Simulation summary

Crystal & Space group & Case & Functional & net moment change per monovacancy (ΔM$_{vac}$) [Bohr magnetons] \\
\hline
BeHgSe$_{2}$ & No. 122 & neutral vacant Se site & r2SCAN+rVV10 & 0.00 \\
InGeSe & No. 166 & neutral vacant In site & r2SCAN & 0.00 \\